Computed values

According to Stillinger-Weber (force field), CdZnS2 in P63mc (+2% biaxial strain parallel to (10-10), zero out-of-plane strain) has an E(ε) − E(0) of 9.339 meV per atom and an average in-plane stress (σxx + σyy)/2 (tensile > 0) of 3.150 GPa.

At the DFT (PBE) level, InGa3O6 in Cm (-1% strain applied along the [100] axis) shows an E(ε) − E(0) of 0.486 meV per atom and an applied uniaxial stress (σ > 0 for tension) of -1.226 GPa.